amorphous 78.8SiO₂·17.6BaO·3.6B₂O₃
functional: r2SCAN+rVV10
remark: a learned potential made the glass
harmonic cV at 500 K: 0.748 J/g·K
harmonic cV at 600 K: 0.794 J/g·K